DFT results

formula & space group & system & method & remark & result \\
\hline
delta-WN & P-6m2, #187 & +1.6% uniaxial strain along [1-100] & LDA & without LO-TO splitting & ω$_{max}$(Γ) 502 1/cm \\
KLaZr$_2$O$_6$ & Pmm2, #25 & - & SevenNet-l3i5 (machine-learned potential) & - & B$_0$ 132 GPa \\
Ga$_2$SbPSe$_6$ & - & isolated sheet & HSE06 & - & calculated minimum direct band gap 1.758 eV \\
BaPb$_2$Ti$_3$O$_9$ & Cmmm, #65 & - & PBE & - & harmonic average of the effective mass of holes over crystal directions 0.626 m0 \\
Hf$_2$MnNi & P4/mmm, #123 & on the lattice of Hf2RuNi & PBE & - & mean density of states in a window of roughly ±0.2 eV centred on E$_F$ 0.786 states/eV per atom; average electron speed at the Fermi level 3.353 10⁵ m/s \\
Co$_7$Cu$_3$ & P3m1, #156 & - & PBE & - & V/N 11.2 Å³ per atom \\
orthorhombic AlAs$_3$BIn & Imm2 & - & PBE & - & V/N 22.0 Å³ per atom \\
GaAlN2 & Cm & -0.5% uniaxial strain along [010] & MACE-MPA-0+D3(BJ) (machine-learned potential) & - & E$_{strain}$ 0.229 meV atom⁻¹; σ$_{uniaxial}$ (tensile > 0) -1.395 GPa \\
Hg5STe4 & I4/mmm & - & PET-OMat-S (machine-learned potential) & - & V/N 28.0 Å³ per atom \\
ordered Hf$_{0.5}$Zr$_{0.5}$N & P4/mmm, #123 & -3% biaxial strain in the (001) plane & LDA & - & mean density of states in a window of roughly ±0.2 eV centred on E$_F$ 0.285 states/eV per atom; average electron speed at the Fermi level 10.51 10⁵ m/s; E$_{strain}$ 51.59 meV atom⁻¹; avg. in-plane stress (+ = tension) -25.77 GPa \\
VPdGe & P4/nmm, #129 & - & PBE & - & V/N 15.2 Å³ per atom \\
SnGe2SeTe2 & P3m1 & -0.75% biaxial strain in the (0001) plane & PET-OMAD-S (machine-learned potential) & - & V/N 26.1 Å³ per atom \\
ordered Al$_{0.5}$In$_{0.5}$GaO$_3$ & R3, #146 & - & MACE-MPA-0 (machine-learned potential) & - & elastic constant C$_{44}$ 72.31 GPa; Poisson's ratio (Voigt–Reuss–Hill average) 0.307; longitudinal sound velocity v$_l$ (polycrystalline) 7.013 km/s; transverse elastic wave velocity in the polycrystal 3.704 km/s; elastic-constant Debye temperature T$_D$ 564.8 K \\
ordered Zn$_{0.5}$Cd$_{0.5}$In$_2$Se$_4$ & C2, #5 & -0.5% uniaxial strain along [001] & PET-MAD-S 1.6 (machine-learned potential) & - & V/N 28.2 Å³ per atom \\
Mn$_5$CuSe$_6$ & R-3, #148 & - & PBE & not the ground state & E$_{form}$ -0.33 eV atom⁻¹ \\
ordered AlTa$_{0.5}$Nb$_{0.5}$O$_4$ & Cm, #8 & -1% biaxial strain in the (010) plane & PBE & - & average electron effective mass 1.47 m0 \\